DFT results

optB88-vdW gives the point defect Hg_Li in ferroelectric TaLiO3 (1 out of 8) a net spin moment of the cell of 1 μB and a largest spin moment on one atom of 0.411 μB. PBEsol predicts that AgNaCl2 (P4/mmm, #123) (remark: without LO-TO splitting) has a top optical phonon of 215 cm⁻¹. CHGNet 0.3.0 (machine-learned potential) predicts that a (11-20)-oriented surface of YLuO3 (P3m1, #156) (7.2-Å-thick slab) has a surface energy of 1.2 J/m². PET-OMat-S (machine-learned potential) gives TaGa2Al (I-4m2) a bulk modulus of 133 GPa. PBEsol gives an atomically thin sheet of H2CdO2 an ionization potential of 4.3 eV. PBE predicts that a (110)-oriented surface of BiTl (F-43m, #216) (9.9-Å-thick slab) has a work function of 4.2 eV. PBE gives VTa (Cmmm, #65) a volume of 16 Å³ per atom. PBEsol gives Zn3Hg2MgO6 (C2, #5) an energy of formation of -1.2 eV per atom. SevenNet-l3i5 (machine-learned potential) predicts that the neutral point defect O_i in zinc-blende CdTe (F-43m, #216) (cadmium-rich, 32 atoms/cell) has a defect formation energy of -0.2 eV. r2SCAN predicts that the point defect Sn_Al in calcite-type AlBO3 (R-3c, #167) (1 out of 8) has a net spin moment of the cell of 1 μB. MACE-MPA-0 (machine-learned potential) gives SnCuNiCo (P21/m, #11) an energy of formation of 0.0 eV per atom. r2SCAN+rVV10 gives the neutral point defect Bi_Fe in rhombohedral FeBiO3 (30-site supercell) a net spin moment of the cell of 5 μB and a largest spin moment on one atom of 3.765 μB. PBE predicts that P substituting for N in Ti2NbCN2 (Immm) (10% P) has a density of states within about 0.4 eV of the Fermi level of 0.392 states/eV per atom. revTPSS gives an atomically thin sheet of ordered GeS0.25Te0.625Se0.125 (remark: doubtful: it includes the strain energy of another functional's geometry) an energy of formation of -0.1 eV per atom. optB88-vdW gives ordered Sn0.5Ge0.25Si0.25O2 (P2/m, #10) (remark: doubtful: it includes the strain energy of another functional's geometry) an energy of mixing from Ge3SiO8 and Sn3SiO8 in the P2/m structure of 28.25 meV/atom. PBE gives the neutral point defect As_Sb in ordered GaP0.25As0.5Sb0.25 (Pmm2, #25) (32-atom simulation cell, with respect to the elemental phases) (remark: doubtful: it includes the strain energy of another functional's geometry) a defect formation energy of -0.8 eV.